Ga2Te2Se (space group Cc); r2SCAN+rVV10 and r2SCAN; k²_max (thickness-shear mode): 1.3 %; max. e31,f (clamped film): 0.17 C/m²; max. energy harvesting FoM: 0.29 GPa
thallium lead zirconium sulfide (Tl2PbZrS4) (space group C2/c); r2SCAN+rVV10; formation energy relative to the convex hull: 0.0 meV per atom; cohesive energy Ec: 4.32 eV atom⁻¹; density: 6.83 g/cm³; ΔHf (incl. SOC): -0.993 eV atom⁻¹